First-principles data

Task: estimate the r2SCAN result for VGd2O2Se2 in C2/m.
Answer: formation energy from the elements -2.7 eV/atom

Q: What does r2SCAN give for a (01-12)-oriented Mo3N2 surface in R-3m?
A: The surface energy γ is 2.8 J m-2.

Q: What does r2SCAN give for FeCoN2 in P-4m2?
A: The formation energy from the elements is 0.0 eV/atom.

Task: estimate the r²SCAN+rVV10 result for MgBa2TeS2 in Pnma.
Answer: atomic volume 31 Å³/atom